First-principles data

- BaBiO2I in Cmcm, #63: r²SCAN theoretical density 6.56 g/cm^3, E_hull (compound itself excluded from the hull) -75 meV/atom, E_coh per atom 4.27 eV/atom
- vanadium zinc carbide V2ZnC in P63/mmc, #194: r²SCAN theoretical density 6.31 g/cm^3, E_hull (compound itself excluded from the hull) 6 meV/atom, E_coh per atom 5.04 eV/atom, electronic DOS g(EF) 0.42 per eV per atom
- KFeZnAs2 in I-4m2: r²SCAN theoretical density 4.55 g/cm^3, E_coh per atom 2.98 eV/atom
- Sb2O2ICl in Cm, #8: r2SCAN+rVV10 theoretical density 5.31 g/cm^3, E_coh per atom 3.47 eV/atom
- ZnBN in R-3m, #166: r2SCAN+rVV10 theoretical density 4.58 g/cm^3, E_hull (compound itself excluded from the hull) 29 meV/atom, E_coh per atom 5.17 eV/atom, electronic DOS g(EF) 0.06 per eV per atom
- Tb2Cd3Si3O12 in Ia-3d, #230: GGA-PBEsol theoretical density 6.34 g/cm^3
- La2AsH3 in P-3m1: r²SCAN theoretical density 5.80 g/cm^3
- SrLaScO4 in Cmc21: r²SCAN theoretical density 5.40 g/cm^3, E_coh per atom 6.57 eV/atom
- lead tin sulfide PbSnS2 in Pmc21, #26: r2SCAN+rVV10 theoretical density 6.42 g/cm^3, E_hull (compound itself excluded from the hull) -2 meV/atom, E_coh per atom 3.78 eV/atom [experiment: PbSnS2 (teallite, Pnma): density = 6.501 g/cm³]
- LiTeF5 in C2, #5: r²SCAN theoretical density 3.68 g/cm^3, E_coh per atom 3.69 eV/atom
- La2Pt intermetallic in Pnma, #62: r²SCAN theoretical density 9.04 g/cm^3, E_hull (compound itself excluded from the hull) 16 meV/atom, E_coh per atom 5.41 eV/atom, electronic DOS g(EF) 1.01 per eV per atom
- barium bismuth sulfide BaBi2S4 in Pnma, #62: r²SCAN theoretical density 5.90 g/cm^3, E_coh per atom 3.69 eV/atom
- hafnium cobalt hydride HfCoH3 in Cmcm, #63: r²SCAN theoretical density 10.36 g/cm^3, E_hull (compound itself excluded from the hull) -79 meV/atom, E_coh per atom 4.02 eV/atom, electronic DOS g(EF) 0.29 per eV per atom
- CsLuMo2O8 in P-3m1: r²SCAN theoretical density 4.16 g/cm^3, E_hull (compound itself excluded from the hull) 8 meV/atom, E_coh per atom 5.87 eV/atom
- rubidium mercury sulfide Rb2HgS2 in I4/mmm, #139: r2SCAN+rVV10 theoretical density 3.93 g/cm^3, E_hull (compound itself excluded from the hull) 6 meV/atom, E_coh per atom 2.70 eV/atom
- strontium lanthanum silicide SrLa3Si4 in Amm2, #38: GGA-PBEsol theoretical density 5.07 g/cm^3, electronic DOS g(EF) 0.80 per eV per atom
- Th2Sc intermetallic in I4/mmm, #139: GGA-PBEsol theoretical density 9.93 g/cm^3, electronic DOS g(EF) 1.30 per eV per atom
- BaTeCl6 in R-3: r2SCAN+rVV10 theoretical density 3.25 g/cm^3, E_hull (compound itself excluded from the hull) 74 meV/atom, E_coh per atom 3.14 eV/atom
- α-B: r²SCAN theoretical density 2.48 g/cm^3, E_hull (compound itself excluded from the hull) 0 meV/atom, E_coh per atom 6.19 eV/atom [experiment: B (black): density = 2.34 g/cm³; B (rhombohedral, R-3m): cohesive energy = 5.8147 eV per atom]
- Mg2RhP in Fm-3m: r²SCAN theoretical density 4.92 g/cm^3, E_coh per atom 3.34 eV/atom, electronic DOS g(EF) 0.337 per eV per atom
- Mg2Cu intermetallic in Pnma, #62: DFT-LDA theoretical density 3.39 g/cm^3, electronic DOS g(EF) 0.35 per eV per atom
- ZrAl2 intermetallic in Fd-3m, #227: r²SCAN theoretical density 4.57 g/cm^3, E_hull (compound itself excluded from the hull) -52 meV/atom, E_coh per atom 4.90 eV/atom, electronic DOS g(EF) 0.21 per eV per atom [experiment: ZrAl2 (C14, MgZn2 type Laves phase, P63/mmc): density = 4.56 g/cm³ (calculated from X-ray cell)]
- NbS2Br2 in P-1, #2: r2SCAN+rVV10 theoretical density 4.30 g/cm^3, E_hull (compound itself excluded from the hull) -52 meV/atom, E_coh per atom 4.19 eV/atom
- LiPH2S2 in C2/m: r2SCAN+D4 theoretical density 1.74 g/cm^3, E_hull (compound itself excluded from the hull) 18 meV/atom
- NaGeP in P63mc, #186: GGA-PBE theoretical density 3.09 g/cm^3, E_hull (compound itself excluded from the hull) 29 meV/atom, E_coh per atom 3.04 eV/atom
- Lu2Hf2TaAg3 intermetallic in P4/mmm, #123: r²SCAN theoretical density 12.06 g/cm^3, E_hull (compound itself excluded from the hull) 77 meV/atom, E_coh per atom 4.86 eV/atom, electronic DOS g(EF) 0.75 per eV per atom
- SrGeSe2 in P21/c, #14: r2SCAN+rVV10 theoretical density 4.81 g/cm^3, E_hull (compound itself excluded from the hull) 48 meV/atom, E_coh per atom 4.14 eV/atom
- rubidium lanthanum palladium oxide RbLaPdO3 in C2/m, #12: r²SCAN theoretical density 6.19 g/cm^3, E_hull (compound itself excluded from the hull) -18 meV/atom, E_coh per atom 5.05 eV/atom
- LaNbN2S in P4mm: GGA-PBE theoretical density 5.34 g/cm^3, E_hull (compound itself excluded from the hull) 69 meV/atom, E_coh per atom 6.34 eV/atom
- Li2ZnIn2 intermetallic in P4/m, #83: r²SCAN theoretical density 5.53 g/cm^3, E_hull (compound itself excluded from the hull) 104 meV/atom, E_coh per atom 2.09 eV/atom, electronic DOS g(EF) 0.29 per eV per atom
- TlSb in Pm-3m: r2SCAN+rVV10 theoretical density 9.57 g/cm^3, E_hull (compound itself excluded from the hull) 215 meV/atom, E_coh per atom 2.38 eV/atom, electronic DOS g(EF) 0.54 per eV per atom
- Nb6PdSn intermetallic in Pm-3, #200: DFT-LDA theoretical density 9.48 g/cm^3, electronic DOS g(EF) 1.49 per eV per atom